Calculated properties

Compound  Space group  Case  Functional  Remark  Result
Sr2Pd3Ge  R-3m  neutral germanium antisite on the palladium site, 24-atom supercell, elemental reference states  optB88-vdW  doubtful: it includes the strain energy of another functional's geometry  formation energy E_f 0.70 eV
Fe3Co2Pt7Ni2  P4/mmm  -  EAM (force field)  -  modulus of rigidity (Hill average) 59.17 GPa; Young's modulus (Voigt–Reuss–Hill average) 162.8 GPa; C11 321.4 GPa; C12 153.0 GPa; C13 198.9 GPa; C33 235.7 GPa
La3Ta2N6  -  (101) film, about 12 Å thick, with Cr for the outermost Ta  GGA-PBEsol  -  near-Fermi-level density of states (DOS, window half-width ≈ 0.2 eV) 0.215 states/eV per atom; spin polarization ratio near the Fermi energy 58.01 %; highest spin moment of any atom 1.499 μ_B
RbLi2YCl6  R-3  neutral Li interstitial, 40-atom cell  GGA-PBEsol  -  net spin magnetic moment per cell 1 μ_B; highest spin moment of any atom 0.123 μ_B
WMo  -  (100) film, about 8 Å thick, with Ta for the outermost Mo  TASK  -  vacuum work function 3.57 eV
BaLa2SnO6  P2_1/c  -  SevenNet-0 (machine-learned potential)  -  atomic volume 16.9 Å³ per atom
YbCdSn (10-10) surface  P-62m  12.9 Å thick film  HSE  doubtful: it includes the strain energy of another functional's geometry  surface energy 0.93 J/m^2
Mn5Si  P-62m  -  r²SCAN  -  a 4.242 Å; unit-cell parameter c 4.068 Å
SrFeRuO6  P312  -  r2SCAN0  doubtful: it includes the strain energy of another functional's geometry  SrRu2O6–SrFe2O6 mixing energy (P-31m endmembers as reference) -130.8 meV per atom
Mg3Y4Bi  R-3m  (11-20) surface, 8.0 Å film  GGA-PBEsol  -  near-Fermi-level density of states (DOS, window half-width ≈ 0.2 eV) 1.186 states/eV per atom
Ba2LaRuO6  P-1  Lu substituting for Ba, 1 in 6  GGA-PBEsol  not the ground state  net spin magnetic moment per cell 8 μ_B
Rb2K4SbBi  Amm2  -  GGA-PBEsol  doubtful: the gap is so narrow that the bands may be crossed or inverted  calculated electronic band gap 0.06 eV
Cs2NaTlF6  Fm-3m  silicon at the thallium position, site fraction 1/4  GGA-PBEsol  -  calculated largest energy gap near the Fermi level 3.481 eV; calculated energy separation between the highest filled and lowest empty states 0.000 eV
IrNi3Pd2  Amm2  -  GGA-PBEsol  -  magnetic moment 0.52 Bohr magnetons per atom
Ca2Cu3ZnGa4  P-4m2  neutral gallium antisite on the copper site (5-fold site), 30-atom supercell, elemental reference states  MACE-MPA-0 (machine-learned potential)  -  formation energy E_f -0.23 eV
Li2LaAlO4  I-42m  cadmium at the lithium position, site fraction 1/8  r²SCAN  -  a 5.234 Å; unit-cell parameter c 6.860 Å; ⟨d⟩ from the doped site to its 4 NNs 2.314 Å; volumetric strain based on volume per atom 4.524 %
La2PtCu3Al4  P-4m2  cadmium at the aluminum position (site 2 of 3), site fraction 1/16  r²SCAN  -  near-Fermi-level density of states (DOS, window half-width ≈ 0.4 eV) 0.618 states/eV per atom
PtNi2Si3 (11-20) surface  R3m  5.6 Å thick film  r2SCAN+rVV10  -  near-Fermi-level density of states (DOS, window half-width ≈ 0.2 eV) 0.408 states/eV per atom
hexagonal tantalum diboride (10-11) surface  -  8.3 Å thick film  HSE  -  near-Fermi-level density of states (DOS, window half-width ≈ 0.2 eV) 0.165 states/eV per atom
SrIrCoSi2  I-4m2  Rh substituting for Co, 1 in 5  DFT-LDA  doubtful: it includes the strain energy of another functional's geometry  substitutional energy -0.92 eV
ZrZn3 (0001) surface  P6_3/mmc  4.3 Å thick film  WC  -  calculated electronic band gap 0.00 eV
Sc2Ni6Si  C2/m  (110) surface, 8.6 Å film  GGA-PBEsol  -  vacuum work function 3.79 eV
SrGaTaO5 (010) surface  C2/c  9.2 Å thick film  r²SCAN  -  surface energy 2.36 J/m^2
Y4ZnGa3  Imm2  (100) surface, 9.9 Å film  r²SCAN  -  surface energy 1.29 J/m^2
RbNaCuAs  P2_1/m  neutral vacancy on the arsenic sublattice, 32-atom supercell, elemental reference states  MACE-MPA-0 (machine-learned potential)  doubtful: it relaxed to a cell whose proportions differ from the given one's by over 8%  formation energy E_f 2.77 eV
FeRh2Co  I-4m2  neutral vacancy on the rhodium sublattice (site 2 of 2), cell size N_atoms = 32  GGA-PBEsol  -  near-Fermi-level density of states (DOS, window half-width ≈ 0.4 eV) 1.412 states/eV per atom; spin polarization ratio near the Fermi energy -2.41 %; net spin magnetic moment per cell 34.61 μ_B; highest spin moment of any atom 2.632 μ_B
Mg2Zn3S4Te (11-20) surface  R3m  7.9 Å thick film  N12  -  VBM depth below vacuum 5.41 eV
Ti3Al  I4/mmm  Pb substituting for Al, 1 in 9  r2SCAN+SOC  -  near-Fermi-level density of states (DOS, window half-width ≈ 0.4 eV) 1.000 states/eV per atom
HfPd3Te7Se  P3m1  phosphorus at the tellurium position (site 2 of 7), site fraction 1/21  HSE  doubtful: it includes the strain energy of another functional's geometry  substitutional energy 0.83 eV
IrGa4Al  I4/mcm  tin at the gallium position, site fraction 1/16  HSE  -  substitutional energy 0.12 eV
CoAg3Al3  R3m  neutral vacancy on the silver sublattice (site 1 of 3), 28-atom supercell, elemental reference states  r²SCAN  doubtful  formation energy E_f 0.78 eV
Mn4AlC2As  P-6m2  -  r²SCAN  -  magnetic moment 1.13 Bohr magnetons per atom